First-principles data

α-cristobalite SiO2(101) surface with 4.9 Si-CH3 groups per nm², etch step (*O)3Si(CH3) + HF(g) → (*O)2SiF(CH3) + *OH (HF breaking the Si-O back bond), 1.63 nm² surface cell by RPBE//r2SCAN+rVV10 (remark: r2SCAN+rVV10 missed its lab check on barriers; a higher saddle may lie on the way; the saddle covers only a later part of the step) → activation energy from the adsorbed state 1.50 eV, TS energy relative to isolated reactants 1.42 eV
clean Ge(001) 2×1, reaction Si3H8(g) → Si3H7* + H* (dissociative adsorption) at the two atoms of one dimer (bare Ge and bare Ge), 2.56 nm² surface cell by RPBE//r2SCAN+rVV10 (remark: r2SCAN+rVV10 missed its lab check on barriers) → activation energy from the adsorbed state 0.33 eV, ETS relative to separated reactants 0.82 eV, reverse barrier height Eb,rev 1.46 eV, overall barrier height, largest energy difference between any state and a later, higher one 0.82 eV
Al(111) clean surface, reaction B2H6 → H* + B2H5* (dissociative adsorption), 1.10 nm² surface cell by rev-vdW-DF2//r2SCAN+rVV10 (remark: r2SCAN+rVV10 missed its lab check on barriers) → activation energy from the adsorbed state 1.06 eV, ETS relative to separated reactants 0.84 eV, reverse barrier height Eb,rev 0.30 eV, overall barrier height, largest energy difference between any state and a later, higher one 1.06 eV
a-SrTiO3, reaction Ti-O + H2 → Ti-H + H-O of one molecule with one Ti-O bond, attack on Ti in one TiO5 unit, breaking a representative 1.99 Å bond to O with 2 Ti and 2 Sr neighbors at 86°, 97° and 101° to that bond by PBE0-D3(BJ) on r2SCAN+rVV10 geometries (remark: barely checked against measurements; a learned potential made the glass; other bonds change too; probably about 0.2 eV too low, to judge by coupled cluster on molecules; the search is unsure in glasses with a metal; reducing the cations instead may be far more favourable; includes the molecule's move from another atom, where it may react more easily) → reaction barrier measured from the molecule's most stable state beside the bond 1.24 eV
Cl/NH-terminated β-Si3N4(0001) (6.0 Cl/nm², 6.0 NH/nm²), etch step (*N)2(*NH)SiCl + HF(g) → (*N)(*NH)SiClF + *NH (HF breaking the Si-N back bond (to *N)), 1.50 nm² surface cell by rev-vdW-DF2//r2SCAN+rVV10 (remark: r2SCAN+rVV10 missed its lab check on barriers; a higher saddle may lie on the way) → activation energy from the adsorbed state 1.55 eV, TS energy relative to isolated reactants 1.40 eV, back-reaction barrier 1.27 eV
hydroxylated β-Ga2O3(010), with 5.8 terminal OH and 5.8 bridging OH per nm², reaction OH* + N2H4 → NHNH2* + H2O (surface group's replacement), 1.37 nm² cell by HSE06-D3(BJ)//r2SCAN+rVV10 (remark: not checked against measurements; the barrier may be largely the molecule's release from another site) → activation energy from the adsorbed state 1.11 eV, ETS relative to separated reactants -0.29 eV, backward barrier from the adsorbed products 0.03 eV
diamond(100)-(2×1), with one H on each dimer atom, etch step (*C)2(*CH)CH + H2O(g) → (*C)2(*CH)C(OH) + H2(g) (H2O replacing H), 1.01 nm² cell by r2SCAN+rVV10 (remark: this method missed its lab check on barriers) → activation energy from the adsorbed state 4.43 eV, TS energy relative to isolated reactants 4.30 eV, backward barrier from the surface-bound products 3.57 eV, overall Ea (max. rise from any state to a later one, incl. desorption) 4.43 eV
Si0.5Ge0.5(100)-(2×1):H (one H per dimer atom), etch step (*Ge)(*Si)GeF2 + HF(g) + H2O(g) → (*Si)GeF3 + *GeH + H2O(g) (HF breaking the Ge-Ge back bond, with H2O as the proton's relay; once the site has reacted with 1 HF), Ge site (starting bonds F 1.75, F 1.77, Si 2.39, Ge 2.42 Å) whose 2.42 Å bond is broken, cell area 1.22 nm² by rev-vdW-DF2//r2SCAN+rVV10 (remark: r2SCAN+rVV10 missed its lab check on barriers; one random arrangement of the alloy) → activation energy from the adsorbed state 1.72 eV, TS energy relative to isolated reactants 0.79 eV, backward barrier from the surface-bound products 1.07 eV
hydroxylated bixbyite In2O3(111) surface with a bridging OH density of 3.4 nm⁻², reaction O-H* + InMe2(dmp) → O-InMe(dmp)* + CH4 (first ligand exchange; dmp = 3-dimethylaminopropyl), 1.78 nm² surface cell by rev-vdW-DF2//r2SCAN+rVV10 (remark: r2SCAN+rVV10 missed its lab check on barriers; a higher saddle may lie on the way) → activation energy from the adsorbed state 0.64 eV, ETS relative to separated reactants -0.56 eV, backward barrier from the adsorbed products 1.18 eV, effective energy barrier including the desorption step (largest climb from any state to any later state) 0.64 eV
bare monoclinic ZrO2(-111), etch step *ZrF + HF(g) → *ZrF-F + H (on 1 O), where F is shared with Zr (HF splitting its H-F bond; once the site has reacted with 1 HF), 1.33 nm² cell by RPBE//r2SCAN+rVV10 (remark: not checked against measurements; a higher saddle may lie on the way; the saddle covers only a later part of the step) → forward activation energy, relative to the initial state (IS) 0.16 eV, transition state energy with respect to the separated reactants -0.81 eV, maximum energy climb along the reaction path, from any state to a later one 0.19 eV
(10-10) face of GaN with one F adsorbed on each topmost Ga site and one H on each topmost N site, etch step *GaF + *NH + HCl(g) → *GaF-Cl + *NH-H (HCl splitting its H-Cl bond over GaF and NH), 0.99 nm² surface cell by RPBE//r2SCAN+rVV10 (remark: not checked against measurements) → activation energy from the adsorbed state 2.18 eV, TS energy relative to isolated reactants 2.15 eV, back-reaction barrier 0.48 eV
amorphous SiOₓ with x = 1.75 (modelled as Si40O70), reaction Si-O + HCl → Si-Cl + H-O of one molecule with one Si-O bond, at the bond with the lowest transition state found by rev-vdW-DF2 on r2SCAN+rVV10 geometries (remark: barely checked against measurements; the glass is a bond-switching model; probably about 0.2 eV too low, to judge by coupled cluster on molecules) → reaction barrier measured from the molecule's most stable state beside the bond 0.50 eV
4H-SiC(0001) fully terminated by H on the top-layer Si atoms, one per atom, reaction Si-H* + InMe3 → Si-InMe2* + CH4 (ligand exchange on a hydrogen-ended surface), 0.98 nm² supercell by HSE06-D3(BJ)//r2SCAN+rVV10 (remark: not checked against measurements; on the hexagonally stacked one of this polytype's two terraces) → activation energy from the adsorbed state 1.73 eV, TS energy relative to isolated reactants 1.15 eV, backward activation energy from the adsorbed product complex 2.45 eV, overall Ea (max. rise from any state to a later state, incl. desorption) 1.73 eV
α-AlF3(11-20), ligand transfer F* + Hacac → acac* + HF, which hands acac to a top Al atom (originally bonded to 5 F), 1.39 nm² cell by RPBE//r2SCAN+rVV10 (remark: r2SCAN+rVV10 missed its lab check on barriers; a lower path may exist; the saddle may be that of another motion) → activation energy from the adsorbed state 0.91 eV, transition state energy with respect to the separated reactants -0.05 eV, backward barrier from the adsorbed product state 0.85 eV
Ta(110) clean surface, reaction OMe* + H* → MeOH (ligand's removal by adsorbed hydrogen; following MeOH → OMe* + H*), 1.23 nm² surface cell by rev-vdW-DF2//r2SCAN+rVV10 (remark: not checked against measurements) → activation energy Ea 2.45 eV, backward barrier from the adsorbed products 0.07 eV, effective energy barrier including the desorption step (largest climb from any state to any later state) 3.27 eV
amorphous SnO2, reaction Sn-O + CH3OH → Sn-OCH3 + H-O of one molecule with one Sn-O bond, at the bond with the lowest transition state found by r2SCAN+rVV10 (remark: barely checked against measurements; a learned potential made the glass; probably about 0.2 eV too low, to judge by coupled cluster on molecules; the search is unsure in glasses with a metal; the molecule may have easier ways to react; the attacked bond doesn't fully break; includes the molecule's move from another atom, where it may react more easily) → reaction barrier measured from the molecule's most stable state beside the bond 0.64 eV
(110)-oriented rutile TiO2 with a bare surface, ligand transfer O* + COCl2 → O-COCl* + Cl*, which hands Cl to a top Ti atom (originally bonded to 5 O), 1.15 nm² surface cell by RPBE//r2SCAN+rVV10 (remark: not checked against measurements; sensitive to the slab's thickness) → activation energy from the adsorbed state 0.88 eV, transition state energy with respect to the separated reactants 1.02 eV, transition-state energy relative to the final state, ETS − EFS 1.91 eV, maximum energy climb along the reaction path, from any state to a later one 1.02 eV
(110)-oriented silicon in which every top surface atom carries one H atom, etch step (*Si)(*SiH)Si(OH)2 + H2O(g) + H2O(g) → (*Si)Si(OH)3 + *SiH2 + H2O(g) (H2O breaking the Si-Si chain bond, with a second H2O as the proton's relay; once the site has reacted with 1 H2O), 1.25 nm² surface cell by HSE06-D3(BJ)//r2SCAN+rVV10 with a CCSD(T) cluster correction (remark: r2SCAN+rVV10 missed its lab check on barriers) → activation energy from the adsorbed state 2.15 eV, TS energy relative to isolated reactants 1.29 eV, backward barrier from the surface-bound products 1.79 eV
clean InP(001)-2×4 mixed-dimer model, reaction GeH4(g) → GeH3* + H* (dissociative adsorption; GeH3 goes to the In atom and H to the P atom) at the two atoms of one dimer (bare In and bare P), 2.77 nm² supercell by rev-vdW-DF2//r2SCAN+rVV10 (remark: r2SCAN+rVV10 missed its lab check on barriers) → activation energy from the adsorbed state 0.97 eV, TS energy relative to isolated reactants 0.68 eV, energy barrier in the reverse direction 1.44 eV, largest energy rise from any state to any later state along the reaction coordinate 0.97 eV
Pt(111) clean surface, reaction OMe* → O* + CH3* (ligand's decomposition on a metal; following MeOH → OMe* + H), 1.07 nm² surface cell by RPBE//r2SCAN+rVV10 (remark: not checked against measurements; its electronic state is in doubt) → activation energy Ea 1.39 eV, reverse barrier height Eb,rev 1.47 eV
clean GaAs(110), reaction Ga(CH3)3(g) → Ga(CH3)2* + CH3* (dissociative adsorption; Ga(CH3)2 goes to the N atom and CH3 to the Ga atom) at two bonded surface atoms (bare Ga and bare N), 1.35 nm² cell by r2SCAN+rVV10 (remark: this method missed its lab check on barriers; no saddle was found; the barrier from the intact adsorbed state is unknown) → activation energy relative to the initial point of the path 0.00 eV
Re(0001) clean surface, reaction NH3 → NH2* + H* (dissociative adsorption), 1.05 nm² surface cell by r2SCAN+rVV10 (remark: this method missed its lab check on barriers) → activation energy from the adsorbed state 1.17 eV, ETS relative to separated reactants -0.06 eV, reverse barrier height Eb,rev 1.61 eV
otherwise clean GaSb(110), reaction PH2* + H* → PH* + H2(g) (elimination from an adsorbed fragment; the group's H leaves with the other site's H) at two bonded surface atoms (Ga-PH2 and Sb-H), 1.58 nm² cell by HSE06-D3(BJ)//r2SCAN+rVV10 (remark: not checked against measurements; a higher saddle may lie on the way) → activation energy Ea 1.64 eV, backward barrier from the adsorbed products 1.18 eV
a-La2Si2O7, reaction La-O + H2S → La-SH + H-O of one molecule with one La-O bond, for the bond with the lowest-energy transition state found by rev-vdW-DF2 on r2SCAN+rVV10 geometries (remark: barely checked against measurements; a learned potential made the glass; probably about 0.2 eV too low, to judge by coupled cluster on molecules; the search is unsure in glasses with a metal; the molecule may have easier ways to react; the attacked bond doesn't fully break) → reaction barrier measured from the molecule's most stable state beside the bond 0.17 eV